crystal & space group & system & theory & remark & result \\
\hline
Ag$_2$In$_2$S$_3$Se & C2 & p-type conduction & HSE06 with spin–orbit coupling & - & Seebeck coefficient S at T = 300 K and doping concentration 1e+18 cm⁻³ 474 μV/K; Seebeck coefficient S at T = 300 K and doping concentration 1e+19 cm⁻³ 285 μV/K; Seebeck coefficient S at T = 300 K and doping concentration 1e+20 cm⁻³ 143 μV/K; Seebeck coefficient S at T = 300 K and doping concentration 1e+21 cm⁻³ 64 μV/K \\
SrCaAgBi & F-43m & holes & r2SCAN with spin–orbit coupling & The undoped crystal's own electrons and holes change the coefficient by 10 μV/K or more up to 10¹⁹ per cm³ at 300 K, up to 10²⁰ at 600 K and up to 10²⁰ at 900 K, and the second set's often at heavier doping and lower temperature too. Those values, of which some even have their sign reversed, hang on the gap, and on giving electrons and holes the same relaxation time. r2SCAN usually makes a gap too narrow. HSE06 gives these bands a gap of 0.05 eV & Seebeck coefficient S at T = 600 K and doping concentration 1e+18 cm⁻³ -46 μV/K; Seebeck coefficient S at T = 600 K and doping concentration 1e+19 cm⁻³ -26 μV/K; Seebeck coefficient S at T = 600 K and doping concentration 1e+20 cm⁻³ 108 μV/K; Seebeck coefficient S at T = 600 K and doping concentration 1e+21 cm⁻³ 66 μV/K \\
C10H20CaN2O8S2 & P-1 & - & r2SCAN+rVV10 and r2SCAN & - & frequency of the strongest IR mode 3415 cm-1; highest infrared intensity among the vibrational modes 1637 km/mol; total integrated IR intensity 11023 km/mol; max. polar LO freq. 3428 cm-1 \\
ordered In$_{0.25}$Ga$_{0.75}$N & Cm & In 3d5/2 core-level photoemission & HSE & - & binding energy E$_B$ (E$_{VBM}$ = 0) 440.02 eV \\